DFT results

formula, system, theory, remark, result
"GaN (wurtzite), Mg content 4.17% and Nb content 2.08% of cation sites", "zero stress, single Ga45Mg2NbN48 SQS, lowest-energy unconstrained switching path found, 48 f.u. reversed", r2SCAN+rVV10, not checked against measurements, energy barrier for polarization reversal 115.2 meV per formula unit
polar orthorhombic (Pca21) ZrO2 with In on 6.25% of the cation sites and compensating vacancies on 1.56% of the O sites, "stress-free, one quasi-random Zr30In2O63 cell, lowest unconstrained path found for polarization reversal in 32 formula units", GGA-PBEsol, not checked against measurements, energy barrier for polarization reversal 28.7 meV per formula unit
polar orthorhombic (Pca21) HfO2 with Gd on 6.25% of the cation sites and Nb on 6.25% of the cation sites, "σ = 0, Hf28Gd2Nb2O64 SQS (one configuration), homogeneous P reversal through P4_2/nmc", r2SCAN+rVV10, not checked against measurements; probably an upper bound, energy barrier for polarization reversal 62.6 meV per formula unit
wurtzite AlN with Ga on 66.7% of the cation sites, "stress-free, one quasi-random Ga32Al16N48 cell, uniform polarization reversal through the layered hexagonal structure", HSE06 on r2SCAN+rVV10 geometries, not checked against measurements, energy barrier for polarization reversal 433.7 meV per formula unit
Pca2₁ HfO2 with 6.25% Ti on the cation sites, "(001) film, -1% biaxial strain, one Hf30Ti2O64 SQS, lowest-barrier unconstrained switching path found, 32 f.u.", GGA-PBEsol, not checked against measurements, energy barrier for polarization reversal 30.1 meV per formula unit
polar orthorhombic (Pca21) ZrO2 with Ti on 12.5% of the cation sites, "stress-free, one quasi-random Zr28Ti4O64 cell, uniform polarization reversal through the tetragonal structure", r2SCAN+rVV10, not checked against measurements, "energy barrier for polarization reversal 37.5 meV per formula unit; relative energy of the reversed state (initial state = 0, dopants not redistributed) 3.7 meV per formula unit; P_s = ΔP/2 along the c axis 52.1 μC/cm2"
wurtzite-type Al0.67Sc0.33N doped with beryllium on 2.08% of the cation sites and oxygen on 2.08% of the anion sites, "zero stress, single Al31Sc16BeN47O SQS, lowest-energy unconstrained switching path found, 48 f.u. reversed", HSE06 on r2SCAN+rVV10 geometries, not checked against measurements, energy barrier for polarization reversal 61.7 meV per formula unit
"Pca2₁ ZrO2 with 3.12% Mg on cation sites, compensated by vacancies on 1.56% of O sites", "(111) film, +1% biaxial strain, one Zr31MgO63 SQS, lowest-barrier unconstrained switching path found, 32 f.u.", r2SCAN meta-GGA, not checked against measurements; its saddle is one of uniform reversal, energy barrier for polarization reversal 23.3 meV per formula unit
wurtzite-structure GaN with 33.3% of its cation sites occupied by In, "-2% biaxially strained (0001) film, disorder represented by a single Ga32In16N48 SQS, concerted polarization flip through the flat-layered hexagonal structure", GGA-PBEsol, not checked against measurements, "energy barrier for polarization reversal 578.4 meV per formula unit; relative energy of the reversed state (initial state = 0, dopants not redistributed) 0.1 meV per formula unit; P_s = ΔP/2 along the c axis 132.4 μC/cm2"
"Pca2₁ Hf0.5Zr0.5O2 with 6.25% Y on cation sites, compensated by vacancies on 1.56% of O sites", "biaxially strained (-2%) (001) film, single Hf15Zr15Y2O63 SQS, coherent polarization reversal through the tetragonal structure", r2SCAN+rVV10, not checked against measurements, "energy barrier for polarization reversal 44.9 meV per formula unit; relative energy of the reversed state (initial state = 0, dopants not redistributed) 18.5 meV per formula unit; P_s = ΔP/2 along the c axis 54.1 μC/cm2"
"HfO2:(Nb,N) in the polar Pca2₁ phase, 12.5% cation-site Nb and 6.25% anion-site N", "zero stress, single Hf28Nb4O60N4 SQS, lowest-energy unconstrained switching path found, 32 f.u. reversed", r2SCAN+rVV10, not checked against measurements, energy barrier for polarization reversal 59.9 meV per formula unit
Pca2₁ Hf0.5Zr0.5O2 with 6.25% Si on the cation sites, "biaxially strained (-2%) (111) film, single Hf15Zr15Si2O64 SQS, coherent polarization reversal through the tetragonal structure", HSE06 on r2SCAN+rVV10 geometries, not checked against measurements; the path passes a structure below both polar states; the tetragonal structure is distorted, energy barrier for polarization reversal 4.3 meV per formula unit
Pca2₁ ZrO2 with 6.25% Si on the cation sites, "zero pressure, single Zr30Si2O64 SQS realization, uniform (no nucleation or domain walls) switching via Pbcm with through-plane O displacement past the cations", r2SCAN+rVV10, not checked against measurements, "energy barrier for polarization reversal 168.3 meV per formula unit; relative energy of the reversed state (initial state = 0, dopants not redistributed) 0.1 meV per formula unit; P_s = ΔP/2 along the c axis 79.9 μC/cm2"
"wurtzite AlN with Sc on 41.7% of the cation sites, with the dopants confined to every second basal plane", "stress-free, Al28Sc20N48 cell, uniform polarization reversal through the layered hexagonal structure", GGA-PBEsol, not checked against measurements, "energy barrier for polarization reversal 50.6 meV per formula unit; relative energy of the reversed state (initial state = 0, dopants not redistributed) 0.0 meV per formula unit"
wurtzite-structure AlN with 25% of its cation sites occupied by Cr, "zero stress, single Al36Cr12N48 SQS, lowest-energy unconstrained switching path found, 48 f.u. reversed", HSE06 on r2SCAN+rVV10 geometries, "not checked against measurements; a structure has almost no gap, so the k-mesh may be too coarse; an electronic state is unsure", energy barrier for polarization reversal 74.9 meV per formula unit
polar orthorhombic (Pca21) HfO2 with Sr on 3.12% of the cation sites and compensating vacancies on 1.56% of the O sites, "(111) film at +1% biaxial strain, one quasi-random Hf31SrO63 cell, lowest unconstrained path found for polarization reversal in 32 formula units", GGA-PBEsol, not checked against measurements, energy barrier for polarization reversal 47.3 meV per formula unit
wurtzite-structure Al0.75Sc0.25N with 8.33% of its cation sites occupied by Ga, "0% biaxially strained (0001) film, disorder represented by a single Al32Sc12Ga4N48 SQS, concerted polarization flip through the flat-layered hexagonal structure", GGA-PBEsol, not checked against measurements, "energy barrier for polarization reversal 267.4 meV per formula unit; relative energy of the reversed state (initial state = 0, dopants not redistributed) 4.5 meV per formula unit"
"Pca2₁ ZrO2 with 3.12% Ca on cation sites, compensated by vacancies on 1.56% of O sites", "(111) epitaxial film, biaxial strain of +3%, alloy modelled by one Zr31CaO63 SQS, spatially uniform switching by oxygen transit through the metal planes, via Pbcm", DFT-LDA, not checked against measurements, "energy barrier for polarization reversal 153.0 meV per formula unit; relative energy of the reversed state (initial state = 0, dopants not redistributed) -4.4 meV per formula unit; P_s = ΔP/2 along the c axis 80.2 μC/cm2"
"La–Ge co-doped polar o-phase Hf0.5Zr0.5O2 (Pca2_1) with La on 12.5% and Ge on 6.25% of cation sites, compensated by vacancies on 3.12% of O sites", "zero stress, single Hf13Zr13La4Ge2O62 SQS, lowest-energy unconstrained switching path found, 32 f.u. reversed", r2SCAN meta-GGA, not checked against measurements, energy barrier for polarization reversal 97.5 meV per formula unit
"ZrO2:(Al,F) in the polar Pca2₁ phase, 6.25% cation-site Al and 3.12% anion-site F", "zero stress, single Zr30Al2O62F2 SQS, lowest-energy unconstrained switching path found, 32 f.u. reversed", GGA-PBEsol, not checked against measurements, energy barrier for polarization reversal 35.0 meV per formula unit
polar orthorhombic (Pca21) HfO2 with La on 6.25% of the cation sites and Nb on 6.25% of the cation sites, "zero pressure, single Hf28La2Nb2O64 SQS realization, uniform (no nucleation or domain walls) switching via Pbcm with through-plane O displacement past the cations", HSE06 on r2SCAN+rVV10 geometries, not checked against measurements, energy barrier for polarization reversal 174.2 meV per formula unit
wurtzite-structure AlN with 8.33% of its cation sites occupied by B, "0% biaxially strained (0001) film, disorder represented by a single Al44B4N48 SQS, concerted polarization flip through the flat-layered hexagonal structure", DFT-LDA, not checked against measurements, "energy barrier for polarization reversal 385.6 meV per formula unit; relative energy of the reversed state (initial state = 0, dopants not redistributed) 0.0 meV per formula unit"
"Pca2₁ ZrO2 with 3.12% Zn on cation sites, compensated by vacancies on 1.56% of O sites", "zero pressure, single Zr31ZnO63 SQS realization, uniform (no nucleation or domain walls) switching via Pbcm with through-plane O displacement past the cations", DFT-LDA, not checked against measurements, "energy barrier for polarization reversal 123.9 meV per formula unit; relative energy of the reversed state (initial state = 0, dopants not redistributed) 0.0 meV per formula unit; P_s = ΔP/2 along the c axis 65.9 μC/cm2"
wurtzite-structure Al0.75Sc0.25N with 8.33% of its cation sites occupied by B, "-3% biaxially strained (0001) film, disorder represented by a single Al32Sc12B4N48 SQS, concerted polarization flip through the flat-layered hexagonal structure", GGA-PBEsol, not checked against measurements, "energy barrier for polarization reversal 313.7 meV per formula unit; relative energy of the reversed state (initial state = 0, dopants not redistributed) -14.9 meV per formula unit"
"Pca2₁ ZrO2 with 6.25% Al on cation sites, compensated by vacancies on 1.56% of O sites", "biaxially strained (+1%) (001) film, single Zr30Al2O63 SQS, coherent polarization reversal by exchange of the polar and nonpolar spacer layers", GGA-PBEsol, not checked against measurements, "energy barrier for polarization reversal 16.4 meV per formula unit; relative energy of the reversed state (initial state = 0, dopants not redistributed) 15.3 meV per formula unit; P_s = ΔP/2 along the c axis 37.8 μC/cm2"
wurtzite-structure Al0.67Sc0.33N with 12.5% of its cation sites occupied by La, "zero stress, single Al26Sc16La6N48 SQS, lowest-energy unconstrained switching path found, 48 f.u. reversed", DFT-LDA, not checked against measurements, energy barrier for polarization reversal 40.1 meV per formula unit
polar orthorhombic (Pca21) HfO2 with Yb on 12.5% of the cation sites and compensating vacancies on 3.12% of the O sites, "stress-free, one quasi-random Hf28Yb4O62 cell, uniform polarization reversal with oxygen crossing the cation planes, through Pbcm", HSE06 on r2SCAN+rVV10 geometries, not checked against measurements, energy barrier for polarization reversal 204.9 meV per formula unit
"orthorhombic Pca2_1 HfO2:Si with Si on 6.25% of cation sites and the dopants put into adjacent cation planes in turn, the planes normal to the polar phase's c axis", "zero stress, Hf30Si2O64 supercell, homogeneous switching with the polar and spacer layers exchanging roles", r2SCAN meta-GGA, not checked against measurements; another path to the same state is lower, energy barrier for polarization reversal 37.5 meV per formula unit
wurtzite Al0.83Sc0.17N with La on 12.5% of the cation sites, "stress-free, one quasi-random Al34Sc8La6N48 cell, lowest unconstrained path found for polarization reversal in 48 formula units", DFT-LDA, not checked against measurements, energy barrier for polarization reversal 26.7 meV per formula unit
"Y–Ti co-doped polar o-phase Hf0.5Zr0.5O2 (Pca2_1) with Y on 6.25% and Ti on 3.12% of cation sites, compensated by vacancies on 1.56% of O sites", "zero external stress, one special quasi-random Zr15Hf14Y2TiO63 cell, domain-wall-free switching with interchange of the spacer and polar layers", GGA-PBEsol, not checked against measurements, "energy barrier for polarization reversal 32.3 meV per formula unit; relative energy of the reversed state (initial state = 0, dopants not redistributed) 8.8 meV per formula unit; P_s = ΔP/2 along the c axis 48.8 μC/cm2"
Pca2₁ ZrO2 with 6.25% Ce on the cation sites, "biaxially strained (+1%) (001) film, single Zr30Ce2O64 SQS, coherent polarization reversal through the tetragonal structure", DFT-LDA, not checked against measurements, "energy barrier for polarization reversal 33.0 meV per formula unit; relative energy of the reversed state (initial state = 0, dopants not redistributed) 2.5 meV per formula unit; P_s = ΔP/2 along the c axis 50.5 μC/cm2"
polar orthorhombic (Pca21) Hf0.5Zr0.5O2 with Nb on 12.5% of the cation sites and N on 6.25% of the anion sites, "stress-free, one quasi-random Hf14Zr14Nb4O60N4 cell, lowest unconstrained path found for polarization reversal in 32 formula units", GGA-PBEsol, not checked against measurements, energy barrier for polarization reversal 50.6 meV per formula unit